DFT results

Formula  Symmetry  Theory  Remark  Result
BiGaTiS5  C2/m  r2SCAN+rVV10  -  calculated density 4.40 g/cm³; energy above the lowest-energy combination of other phases 95 meV/atom; atomisation energy per atom 4.10 eV/atom; DOS at the Fermi level 0.11 per eV per atom
Fe3B5  P2_1/m  r2SCAN meta-GGA  -  formation enthalpy -0.1 eV/atom
W3Pb  Cmcm  r2SCAN meta-GGA  -  V/N 20 A^3/atom
AgCrVO4  P-1  r2SCAN+U  -  calculated density 5.79 g/cm³; energy above the lowest-energy combination of other phases 45 meV/atom
SrV3NSe4  P2/m  HSE06 hybrid DFT  the magnetic order is undecided  net spin moment 0.2 μB per atom
YAg3Sb2  P4/nmm  r2SCAN+rVV10  -  formation enthalpy -0.5 eV/atom
SrMgFe4O8  P21  HSE06 hybrid DFT  -  theoretical bandgap 4.4 eV
Ag2ScSbO5  C2  r2SCAN+rVV10  -  V/N 14 A^3/atom
RuCu  Pmma  r2SCAN meta-GGA  -  formation enthalpy 0.0 eV/atom
Cu2FeF6  P-1  r2SCAN+U  -  V/N 12 A^3/atom
SrCaMoO5  P21  r2SCAN meta-GGA  -  V/N 14 A^3/atom
ZrTi2O5  Cmc2_1  r2SCAN+U  -  calculated density 4.31 g/cm³
Ba3MoS6  Cmc2_1  r2SCAN meta-GGA  -  calculated density 3.43 g/cm³; energy above the lowest-energy combination of other phases 159 meV/atom; atomisation energy per atom 4.55 eV/atom
SnIr2O7  Cmc2_1  r2SCAN+rVV10  -  calculated density 8.91 g/cm³; energy above the lowest-energy combination of other phases 121 meV/atom; atomisation energy per atom 4.92 eV/atom; DOS at the Fermi level 0.18 per eV per atom
CaFe6O10  P-1  r2SCAN+U  -  maximum local moment m_max 3.99 Bohr magnetons; saturation magnetic polarisation Js 0.00 T; energy of the lowest non-ferromagnetic order relative to the ferromagnetic state -213 meV per magnetic atom
NiIn3O6  Pcca  r2SCAN+U  -  formation enthalpy -1.6 eV/atom
LaPtSb  F-43m  r2SCAN meta-GGA  -  V/N 27 A^3/atom
Fe4Ge3  R-3m  r2SCAN meta-GGA  -  V/N 14 A^3/atom
Ge2NbO6  P2_1/c  r2SCAN meta-GGA  -  calculated density 6.10 g/cm³; energy above the lowest-energy combination of other phases 47 meV/atom; atomisation energy per atom 5.61 eV/atom
MnTiN  P4/nmm  r2SCAN meta-GGA  -  calculated density 5.75 g/cm³; atomisation energy per atom 5.49 eV/atom; DOS at the Fermi level 0.426 per eV per atom
CaMgCoSnS4  P3m1  r2SCAN meta-GGA  -  net spin moment 0.0 μB per atom
Ca2NiN2  I4/mmm  r2SCAN meta-GGA  -  shear modulus of elasticity 54 GPa; Young's modulus of elasticity 135 GPa
Na2AgCr2O8  C2/m  r2SCAN+U  -  net spin moment 0.0 μB per atom
LuZrO3F  R-3m  r2SCAN meta-GGA  -  calculated density 7.90 g/cm³; atomisation energy per atom 7.13 eV/atom
Cr2GeO6  P4_2/mnm  r2SCAN+U  -  shear modulus of elasticity 124 GPa; Young's modulus of elasticity 320 GPa
WNi3P4  P6_3/mmc  r2SCAN+rVV10  -  net spin moment 0.0 μB per atom
InRuO3  P31c  r2SCAN+rVV10  -  formation enthalpy -1.4 eV/atom
HfZnSi2  Pmma  r2SCAN meta-GGA  -  formation enthalpy -0.4 eV/atom
Ni2ScNbO6  R3  r2SCAN+U  -  formation enthalpy -2.5 eV/atom
rocksalt thorium monoarsenide  -  r2SCAN+rVV10  -  calculated density 9.48 g/cm³; atomisation energy per atom 6.31 eV/atom; DOS at the Fermi level 0.639 per eV per atom
K2Na2VMo3O12  P4mm  r2SCAN meta-GGA  -  bulk modulus B0 187 GPa
ordered Cs0.75Rb0.25Au  P6_3/mmc  r2SCAN meta-GGA  -  formation enthalpy -0.2 eV/atom